compound & space group & theory & remark & ΔE$_f$ [eV/atom] \\
\hline
Ru$_3$Ni$_2$Sc$_6$ & Immm, orthorhombic & DFT (LDA) & doubtful: it includes the strain energy of another functional's geometry & -0.5 \\
β-CuRbC$_2$ & - & DFT (r2SCAN) & - & 0.2 \\
CrTe$_3$ & P2$_1$/m, monoclinic & hybrid DFT (HSE06) & doubtful: it includes the strain energy of another functional's geometry & -0.1 \\
IrTiLiSi & F$\bar{4}$3m, cubic & RPA@r2SCAN & - & -0.8 \\
AgCaTe$_2$ & P4/mmm, tetragonal & MACE-MPA-0 (machine-learned potential) & - & -0.8 \\
AlPtRuTi & I$\bar{4}$m2, tetragonal & RPA@r2SCAN & - & -0.9 \\
C$_{18}$H$_8$O$_4$ & P2$_1$/c, monoclinic & DFT (LDA) & doubtful: it includes the strain energy of another functional's geometry & -0.2 \\
PbCo$_4$Fe$_8$Ge$_3$ & P$\bar{4}$3m, cubic & DFT-PBEsol & - & 0.0 \\
AuCr$_2$Se$_4$ & Fd$\bar{3}$m, cubic & DFT (r2SCAN) & - & -0.6 \\
KBaMo6Te6 & P-6 & DFT (LDA) & doubtful: it includes the strain energy of another functional's geometry & -0.5 \\
VGaS2 & R-3m & DFT (r2SCAN) & - & -0.7 \\
AlCu$_4$ & I4/m, tetragonal & LAK & doubtful: it includes the strain energy of another functional's geometry & -0.1 \\
NbBaS$_3$ & Pm$\bar{3}$m, cubic & rMS-RPBEl & - & -1.4 \\
LaClAt$_2$ & R3m, rhombohedral & DFT-PBEsol & doubtful: it includes the strain energy of another functional's geometry & -1.7 \\
Ga$_2$In$_2$S$_3$Se & R3m, rhombohedral & rev-vdW-DF2 & - & -0.6 \\
ZnBaO$_2$ & P4/nmm, tetragonal & MS2 & doubtful: it includes the strain energy of another functional's geometry & -2.1 \\